Calculated properties

Crystal & Method & Remark & Result \\
\hline
CuAl2-type FeSn$_{2}$(100)/rhombohedral RbTbSe$_{2}$(10$\bar{1}$1) stack & r2SCAN+rVV10 & - & shortest distance across 2.44 Å; interface dipole 1.40 eV \\
TiSi$_{2}$(111) (Fddd)/scheelite-type HfGeO$_{4}$(103) stack & r2SCAN+rVV10 & this method failed a lab check: work of separation & work of separation 2.35 J/m² \\
Sc on ZnTe(001) & r2SCAN meta-GGA & - & interface energy -1.32 J/m² \\
Sn(100) on YAlO3(100) (orthorhombic perovskite structure) & r2SCAN+rVV10 & this method failed a lab check: a work of adhesion's change between two substrates & work of separation 0.67 J/m²; work of adhesion (at most twice the metal's surface energy) 0.67 J/m²; contact angle 83 degrees \\
In0.75Al0.25P/In0.25Al0.75P on GaAs(001) & HSE06 with spin–orbit coupling & - & electron barrier from the first layer into the second -0.242 eV; hole barrier from the first layer into the second 0.288 eV; calculated first layer's gap 2.002 eV; calculated second layer's gap 2.049 eV \\
c-BN(001) contacted by HfPd$_{3}$ & r2SCAN meta-GGA & - & interface energy 4.39 J/m² \\
interface between crystalline Cr and Al$_{2}$O$_{3}$, with 2 O/nm² at the interface & r2SCAN with HSE06 band edges & a learned potential made the glass; doubtful & hole barrier 4.015 eV \\
ZnSe$_{1-x}$Te$_{x}$ (x = 0.5625)–CdS$_{1-x}$Te$_{x}$ (x = 0.0625) heterointerface on a (001) InP substrate & HSE06 with spin–orbit coupling & - & electron barrier from the first layer into the second -0.954 eV; hole barrier from the first layer into the second 0.851 eV; calculated first layer's gap 1.893 eV; calculated second layer's gap 1.790 eV \\
β-Ga$_{2}$O$_{3}$(010) contacted by Lu & r2SCAN with HSE06 band edges & this method failed its lab check & electron barrier 0.31 eV; hole barrier 3.87 eV \\
Pm-3n W(111) on P-3m1 SnS2(0001) & r2SCAN+rVV10 & - & shortest distance across 2.38 Å; interface dipole -1.32 eV \\
Al$_{x}$Ga$_{1-x}$As (x = 0.6875)–MgS heterointerface on a (110) Ge substrate & HSE06 with spin–orbit coupling & - & hole barrier from the first layer into the second 2.484 eV; calculated first layer's gap 1.948 eV; calculated second layer's gap 4.534 eV \\
cubic SrSe(100) grown on tetragonal PdS(001) & r2SCAN+rVV10 with HSE06 band edges & - & valence offset (film less substrate) -0.07 eV; conduction offset (film less substrate) 1.99 eV \\